DFT results

Q: What does DFT (r2SCAN) give for Gd2ZrO5 (space group Cmcm)?
A: The magnetic moment per atom is 1.75 μB/atom.

Task: estimate the DFT (r2SCAN) result for a (001) film of Fe3Co4 (about 10 Å thick ({100} on the underlying cubic axes), with Ni for the outermost Co).
Answer: magnetic moment per atom 2.07 μB/atom

Q: What does hybrid DFT (HSE06) give for the (010) surface of Y2Fe2CSn2 (space group C2/m) (6.1 Å film)?
A: The magnetic moment per atom is 0.68 μB/atom.

Q: What does DFT (r2SCAN) give for IrCo2Pt (space group R-3m, No. 166)?
A: The magnetic moment per atom is 1.22 μB/atom.